Neutral interstitial copper (Cu_i) in FeTeO3F (P21/c, monoclinic) (48-atom host supercell) was studied in HSE12 (remark: not the ground state), where its calculated maximum gap around the Fermi energy equals 1.481 eV, its calculated gap between the highest occupied and lowest unoccupied levels equals 1.338 eV, its total spin magnetic moment of the cell equals 39 μ_B and its maximum local spin moment equals 4.245 μ_B.
Within HSE06 hybrid DFT, a film, in (11-20) orientation, of Ga4BP4Sb (ca. 8 Å thick, in the ordered crystal's own setting, outermost P sites occupied by N) is found to have an E_vac − E_VBM of 4.82 eV.
Within r²SCAN+rVV10, Cs2CdNiF6 (Fm-3m) (remark: not the ground state) is found to have a maximum local spin moment of 1.760 μ_B.
Within DFT (PBEsol), AlCs6Sb3(010) surface (P21/m, monoclinic) (film 9.7 angstroms in thickness) is found to have a surface energy per unit area of 0.26 J/m².